Calculated properties

With the study of adsorption in HSE06+D4 (starting from r²SCAN's structures), we obtain for the (110) facet of BAsO4 (boron arsenate) (space group C2221) a H2O adsorption energy (HSE06+D4) of -0.84 eV, a NH3 adsorption energy (HSE06+D4) of -1.54 eV and a HSE06-D4 relative adsorption energy ΔΔE_ads(H2O − NH3) of 0.70 eV.
Calculations on the (20-1) surface of MnTi7O16 (space group P21/m) with the study of adsorption in HSE06+D4 (starting from r²SCAN's structures) yield a H2O adsorption energy (HSE06+D4) of -0.93 eV, a NH3 adsorption energy (HSE06+D4) of -1.49 eV and a HSE06-D4 relative adsorption energy ΔΔE_ads(H2O − NH3) of 0.57 eV.
Calculations on the (0001) facet of CaCoZr2O6 (space group R-3) with the study of adsorption in HSE06+D4 (starting from r²SCAN's structures) yield a H2O adsorption energy (HSE06+D4) of -0.56 eV, a NH3 adsorption energy (HSE06+D4) of -1.03 eV and a HSE06-D4 relative adsorption energy ΔΔE_ads(H2O − NH3) of 0.47 eV.
Calculations on the (001) surface of BaSrBe4N4 (space group I4/mcm) with the study of adsorption in HSE06+D4 (starting from r²SCAN+rVV10's structures) yield a H2O adsorption energy (HSE06+D4) of -0.89 eV.
Calculations on the (10-1) facet of AgVMoTeO8 (space group P-1) with the study of adsorption in HSE06+D4 (starting from r²SCAN's structures) yield a H2O adsorption energy (HSE06+D4) of -0.71 eV, a NH3 adsorption energy (HSE06+D4) of -1.08 eV and a HSE06-D4 relative adsorption energy ΔΔE_ads(H2O − NH3) of 0.37 eV.
Calculations on the (001) surface of beta-VO(PO4) (space group Pnma) with the study of adsorption in HSE06+D4 (starting from r²SCAN's structures) yield a H2O adsorption energy (HSE06+D4) of -1.06 eV, a NH3 adsorption energy (HSE06+D4) of -1.46 eV and a HSE06-D4 relative adsorption energy ΔΔE_ads(H2O − NH3) of 0.39 eV.
Calculations on the (100) surface of zircon-type LuVO4 (space group I41/amd) with the study of adsorption in HSE06+D4 (starting from r²SCAN's structures) yield a H2O adsorption energy (HSE06+D4) of -0.91 eV, a NH3 adsorption energy (HSE06+D4) of -1.10 eV and a HSE06-D4 relative adsorption energy ΔΔE_ads(H2O − NH3) of 0.19 eV.